Crystal & Symmetry & Case & Method & Remark & Surface energy γ [J/m²] \\
\hline
Co$_3$VZr$_2$(10-10) & P6$_3$/mmc, no. 194 & slab thickness = 8.7 Å & HSEsol & doubtful: it includes the strain energy of another functional's geometry & 2.64 \\
Al$_4$CuNiRu$_2$(100) & I4mm, no. 107 & slab thickness = 8.0 Å & r2SCAN & - & 2.09 \\